Calculated properties

We ran DFT (PBEsol) on a single Ru adatom on Mo(110) with Ir in a quarter of its top layer (remark: the same calculation in r2SCAN+rVV10 missed its lab check on metal adatoms; the added element's arrangement is assumed) and found that its adsorption energy relative to the free atom (negative = bound) is -7.149 eV. When a single Mo adatom on Mg-substituted Ta(110) (Mg in 1/4 of the top layer) is calculated with r2SCAN+rVV10 (remark: this method missed its lab check on metal adatoms; the adatom is metastable, as it's lower once it enters or rearranges the surface; the added element's arrangement is assumed), the adsorption energy relative to the free atom (negative = bound) is -4.633 eV. When a single Cu adatom on W(110) with Ta in a quarter of its top layer is calculated with DFT (PBEsol) (remark: the same calculation in r2SCAN+rVV10 missed its lab check on metal adatoms; the added element's arrangement is assumed), the adsorption energy relative to the free atom (negative = bound) is -3.932 eV. We ran r2SCAN+rVV10 on a single Cu adatom on two layers of pseudomorphic Au on Ru(0001) (remark: this method missed its lab check on metal adatoms; the added element's arrangement is assumed) and found that its adsorption energy relative to the free atom (negative = bound) is -2.893 eV. We ran DFT (PBEsol) on a single Ru adatom on Zn-substituted Cu(100) (Zn in 1/4 of the top layer) (remark: the same calculation in r2SCAN+rVV10 missed its lab check on metal adatoms; the added element's arrangement is assumed) and found that its adsorption energy relative to the free atom (negative = bound) is -4.555 eV.